Within PET-OMAD-S (machine-learned potential), V7Ag [I4/mmm] (remark: without LO-TO splitting) is found to have a top zone-centre optical mode of 279 cm^-1.
Within EAM (force field), Fe2Pd8Pt [C2/m] (remark: without LO-TO splitting) is found to have a top zone-centre optical mode of 219 cm^-1.
Nb5MnIr4 [P4/mmm] was studied in PET-OMat-S (machine-learned potential) (remark: without LO-TO splitting), where its top zone-centre optical mode equals 224 cm^-1.
Within PET-OMAD-S (machine-learned potential), Ti4PbC3 [P63/mmc] (remark: without LO-TO splitting) is found to have a top zone-centre optical mode of 658 cm^-1.
Within PET-MAD-S 1.6 (machine-learned potential), Hg2Be3S4Se [I-4m2] (remark: without LO-TO splitting) is found to have a top zone-centre optical mode of 594 cm^-1.
LaFeGa5 [P4/mmm] was studied in PET-OMat-S (machine-learned potential) (remark: not the ground state; without LO-TO splitting), where its top zone-centre optical mode equals 234 cm^-1.
Within SevenNet-0 (machine-learned potential), NiV2Si2 [P4/mbm] (remark: without LO-TO splitting) is found to have a top zone-centre optical mode of 437 cm^-1.
SrP2PtO6 [R-3m] was studied in PBEsol (remark: without LO-TO splitting), where its top zone-centre optical mode equals 853 cm^-1.
Ag8Co [I4/mmm] was studied in SevenNet-l3i5 (machine-learned potential) (remark: not the ground state; without LO-TO splitting), where its top zone-centre optical mode equals 150 cm^-1.
Within HSE06, TiVSi [P4/nmm] (remark: without LO-TO splitting) is found to have a top zone-centre optical mode of 418 cm^-1.
Ti4CoPd [P4/mmm] was studied in MACE-MPA-0 (machine-learned potential) (remark: without LO-TO splitting), where its top zone-centre optical mode equals 317 cm^-1.
RuSbP [Pmn21] was studied in PBEsol (remark: without LO-TO splitting), where its top zone-centre optical mode equals 433 cm^-1.
Within HSE06, ZrPt5Cu2 [I4/mmm] (remark: without LO-TO splitting) is found to have a top zone-centre optical mode of 214 cm^-1.
Within PBEsol, LaCoIr [Imma] (under an applied pressure of 5 GPa) (remark: without LO-TO splitting) is found to have a top zone-centre optical mode of 238 cm^-1.
Hf2AuAl [I4/mmm] was studied in PET-MAD-S 1.6 (machine-learned potential) (remark: without LO-TO splitting), where its top zone-centre optical mode equals 325 cm^-1.
La2Ir3CuAl4 [P-4m2] was studied in HSE06 (remark: without LO-TO splitting), where its top zone-centre optical mode equals 343 cm^-1.